* WPt$_4$ [I4/m], (110) surface, 4.4 Å thick layer: PET-MAD-S 1.6 (machine-learned potential) specific surface energy 2.35 J/m2